First-principles data

Compound  System  Method  Remark  Attacked selenium to leaving selenium distance [angstrom]  r(Se_attacked–F_molecule) [angstrom]  d(F_molecule–H_transferred) [angstrom]  Distance of the transferred hydrogen atom from the leaving selenium atom [angstrom]
amorphous phase of As2Se3  reaction Se-Se + HF → Se-F + H-Se of one molecule with one Se-Se bond, at one 2.35 Å bond picked for a low transition state, with the attacked Se bonded to 1 Se and 1 As, and the leaving Se to 1 Se and 1 As at an angle of 92° to the bond, with the molecule beside it, before it reacts  r2SCAN+rVV10  a learned potential made the glass  2.36  3.19  0.96  3.55